First-principles data

1. amorphous SiO2 with one OH group per six Si atoms (Si36O75H6 model), one Ne atom, at one cell's limiting aperture, a ring window of 7 Si and 7 O atoms, centered 2.1 Å from the closest atom of the undeformed glass, nearest contact Ne–O 2.34 Å: PBE0-D3(BJ) on r²SCAN+rVV10 geometries (remark: not checked against measurements; the glass is a bond-switching model) permeation energy barrier ΔE_perm (top of the easiest pathway through the glass, with the free gas as zero) 0.55 eV, activation energy for diffusion, from the most stable site to the top of the easiest path through the glass 0.64 eV
2. amorphous Si2N2O, one H2 molecule, at one cell's bottleneck, in a ring of 5 Si and 5 N atoms, centred 2.09 Å from the nearest atom of the undisturbed glass, closest contact H to O 2.21 Å: r²SCAN+rVV10 (remark: not checked against measurements; a learned potential made the glass) permeation energy barrier ΔE_perm (top of the easiest pathway through the glass, with the free gas as zero) 1.13 eV, activation energy for diffusion, from the most stable site to the top of the easiest path through the glass 1.13 eV, zero-point vibrational energy correction to the permeation barrier height 0.18 eV
3. hydrogenated amorphous silicon carbonitride (SiCN:H) with 39% H (modelled as Si36N22C28H54), one Ar atom, at one cell's bottleneck, centred 2.05 Å from the nearest atom of the undisturbed glass, closest contact Ar to H 2.21 Å: r²SCAN+rVV10 (remark: not checked against measurements; the glass is a bond-switching model) permeation energy barrier ΔE_perm (top of the easiest pathway through the glass, with the free gas as zero) 0.60 eV, activation energy for diffusion, from the most stable site to the top of the easiest path through the glass 0.75 eV, zero-point vibrational energy correction to the permeation barrier height 0.02 eV
4. glassy SiO2 of low density, one HF molecule, at one cell's limiting aperture, a ring window of 9 Si and 9 O atoms, centered 2.56 Å from the closest atom of the undeformed glass, nearest contact H–O 2.08 Å: PBE0-D3(BJ) on r²SCAN+rVV10 geometries (remark: not checked against measurements; the glass is a bond-switching model; a lower path may be missing) permeation energy barrier ΔE_perm (top of the easiest pathway through the glass, with the free gas as zero) -0.11 eV, activation energy for diffusion, from the most stable site to the top of the easiest path through the glass 0.27 eV
5. amorphous fluorinated silicon oxide (SiOF) with 7 at.% fluorine (simulation cell Si36F8O68), one HF molecule, at one cell's limiting aperture, a ring window of 13 Si and 13 O atoms, centered 2.34 Å from the closest atom of the undeformed glass, nearest contact H–O 1.80 Å: r²SCAN+rVV10 (remark: not checked against measurements; the glass is a bond-switching model) permeation energy barrier ΔE_perm (top of the easiest pathway through the glass, with the free gas as zero) -0.24 eV, activation energy for diffusion, from the most stable site to the top of the easiest path through the glass 0.25 eV, zero-point vibrational energy correction to the permeation barrier height 0.07 eV
6. H-containing amorphous SiBCN (8 at.% H, simulated as Si28B24N54C8H10), one CH4 molecule, one simulation cell's bottleneck, Si4B3N7 ring, centered 1.54 Å from the closest atom of the pristine glass, closest contact H···B = 1.56 Å: r²SCAN+rVV10 (remark: not checked against measurements; the glass is a bond-switching model; for the intact gas, which may also react with the glass) permeation energy barrier ΔE_perm (top of the easiest pathway through the glass, with the free gas as zero) 4.86 eV, zero-point vibrational energy correction to the permeation barrier height 0.21 eV
7. organosilicate glass (SiCOH) with one methyl group to three Si (modelled as Si30C10O55H30), one NO molecule, at one cell's bottleneck, centred 1.45 Å from the nearest atom of the undisturbed glass, closest contact N to H 2.37 Å: PBE0-D3(BJ) on r²SCAN+rVV10 geometries (remark: not checked against measurements; the glass is a bond-switching model; the search can miss sites where the gas takes an electron or reacts) permeation energy barrier ΔE_perm (top of the easiest pathway through the glass, with the free gas as zero) 0.45 eV
8. amorphous-phase ZrO2, one Kr atom, at one cell's limiting aperture, a ring window of 5 Zr and 5 O atoms, centered 1.12 Å from the closest atom of the undeformed glass, nearest contact Kr–O 2.48 Å: r²SCAN+rVV10 (remark: not checked against measurements; a learned potential made the glass; bonds of the glass change; one of the path's saddles is unconfirmed, so the barrier may be too low; a lower path may be missing) permeation energy barrier ΔE_perm (top of the easiest pathway through the glass, with the free gas as zero) 5.92 eV, activation energy for diffusion, from the most stable site to the top of the easiest path through the glass 4.31 eV, zero-point vibrational energy correction to the permeation barrier height 0.03 eV
9. methylated silica glass (SiCOH) with equal numbers of methyl groups and Si atoms (simulation cell Si22C22O33H66), one N2 molecule: PBE0-D3(BJ) on r²SCAN+rVV10 geometries (remark: not checked against measurements; the glass is a bond-switching model; in some cells what the saddle joins is unconfirmed, or a lower path may be missing, or the top is approximate, as no saddle converged, or the gas only turns or shifts at the saddle, or one of the path's saddles is unconfirmed, so the barrier may be too low) permeation energy barrier ΔE_perm (top of the easiest pathway through the glass, with the free gas as zero), median value for 5 cells 0.25 eV, median of ETS − E_min for diffusion over 5 cells (TS: highest point of the easiest path through the glass, min: lowest-energy site) 0.46 eV
10. OSG (SiCOH) with two methyl groups per three Si atoms (modeled as Si27C18O45H54), one H2 molecule, one amorphous cell, at the diffusion path's bottleneck, nearest atom 1.9 Å from its center in the gas-free matrix, minimum penetrant–matrix distance H–H 2.34 Å: r²SCAN on r²SCAN+rVV10 geometries (remark: not checked against measurements; the glass is a bond-switching model) permeation energy barrier ΔE_perm (top of the easiest pathway through the glass, with the free gas as zero) 0.10 eV, activation energy for diffusion, from the most stable site to the top of the easiest path through the glass 0.13 eV
11. amorphous-phase AlN, one He atom, at the migration bottleneck of one model cell, inside a ring containing 4 Al and 4 N, centre 1.26 Å from the nearest atom of the guest-free glass, minimum guest–host distance 2.00 Å (He–Al): rev-vdW-DF2 on r²SCAN+rVV10 geometries (remark: not checked against measurements; a learned potential made the glass; bonds of the glass change) permeation energy barrier ΔE_perm (top of the easiest pathway through the glass, with the free gas as zero) 2.73 eV, activation energy for diffusion, from the most stable site to the top of the easiest path through the glass 2.43 eV
12. H-containing amorphous SiOCN (11 at.% H, simulated as Si40O40N18C10H14), one CH4 molecule, at one supercell's bottleneck, ringed by 7 Si, 2 N and 5 O atoms and centred 1.83 Å from the nearest atom of the empty host, with a closest H–O contact of 1.96 Å: PBE0-D3(BJ) on r²SCAN+rVV10 geometries (remark: not checked against measurements; the glass is a bond-switching model) permeation energy barrier ΔE_perm (top of the easiest pathway through the glass, with the free gas as zero) 2.94 eV, activation energy for diffusion, from the most stable site to the top of the easiest path through the glass 3.36 eV